Bi2Sb4STe8 (space group Cm), two-dimensional (2D) nanosheet, 1-layer | LDA (remark: doubtful: it includes the strain energy of another functional's geometry) | formation energy from the elements -0.11 eV/atom
WMo2CrC4 (space group Imm2) | OFR2 (remark: doubtful: it includes the strain energy of another functional's geometry) | formation energy from the elements -0.17 eV/atom
Cu2TiF6 (space group P-31m) | HSE | formation energy from the elements -2.50 eV/atom
CsAu2As (space group Cmcm) | MACE-MPA-0+D3(BJ) (machine-learned potential) | formation energy from the elements -0.24 eV/atom
Nb6WPt (space group I4/mmm) | HSE (remark: doubtful: it includes the strain energy of another functional's geometry) | formation energy from the elements -0.19 eV/atom
ZrIr2Ni (space group P4/mmm) | r²SCAN | formation energy from the elements -0.66 eV/atom
Cs3RbSc4S8 (space group R3m) | WC (remark: doubtful: it includes the strain energy of another functional's geometry) | formation energy from the elements -1.96 eV/atom
SrAgGa6 (space group P4/mmm) | GGA-PBEsol | formation energy from the elements -0.29 eV/atom
In2AlTe4 (space group I-42m) | r²SCAN (remark: doubtful: it relaxed to a cell whose proportions differ from the given one's by over 8%) | formation energy from the elements -0.42 eV/atom
TiCu5 (space group F-43m) | r²SCAN | formation energy from the elements -0.02 eV/atom
CaPdCd (space group Pnma) | r²SCAN+D3(BJ)-ATM | formation energy from the elements -0.63 eV/atom
HoH2O2Cl (space group P2_1/m) | SevenNet-l3i5 (machine-learned potential) | formation energy from the elements -2.10 eV/atom
La3Ir7Rh2 (space group R-3m) | SG4 (remark: doubtful: it includes the strain energy of another functional's geometry) | formation energy from the elements -0.49 eV/atom
VTaO4 (space group P2_1/c) | GAM (remark: doubtful: it includes the strain energy of another functional's geometry) | formation energy from the elements -2.17 eV/atom
TiNbSi (space group Ima2) | PET-OMat-S (machine-learned potential) | formation energy from the elements -0.65 eV/atom
Cd3S2Te (space group Fdd2) | HSE (remark: doubtful: it includes the strain energy of another functional's geometry) | formation energy from the elements -0.67 eV/atom